Simulation summary

With PBE0-D3(BJ)//ωB97X-D3(BJ), we obtain for the gas-phase dissociation SiMe(OH) → Si(OH) + CH3 (remark: not checked against measurements) a bond strength (BDE, 0 K) of 3.07 eV.